Simulation summary

At the r2SCAN level, the (3-1-21) facet of Al3As5O12 [R3] shows a surface energy γ of 0.33 J/m².

At the r2SCAN level, the (111) facet of SnAl2Zr [I4/mmm] shows a surface energy γ of 0.98 J/m².